compound & case & method & remark & reactant E$_{ad}$ (negative for exothermic adsorption) [eV] & reaction energy at the best site found, after byproduct desorption and relative to the separated reactants [eV] \\
\hline
α-cristobalite SiO$_{2}$(101) surface with 4.9 single silanol groups/nm² & reaction O-Mg(C5H5)* + N2H4 → O-Mg(NHNH2)* + CpH (co-reactant's ligand exchange; following O-H* + MgCp2 → O-Mg(C5H5)* + CpH; the grafted Mg is bonded to one O and one OH of the surface), 1.63 nm² cell & rev-vdW-DF2//r2SCAN+rVV10 & not checked against measurements & -1.07 & 1.06 \\